DFT results

lithium tin phosphide LiSn$_2$P$_2$ [R-3m] by anisotropic Eliashberg theory in r²SCAN → Tc within anisotropic Migdal-Eliashberg theory at the r2SCAN level 2.8 K
potassium titanium selenide KTiSe [P4/nmm] by a learned potential, which relaxed it where DFT didn't → relaxed volume (MLIP only) 28.81 Å³ per atom, formation energy E$_f$ from a purely MLIP-based relaxation -0.891 eV atom⁻¹, energy above the hull after geometry optimization with a machine-learning force field alone 200 meV atom⁻¹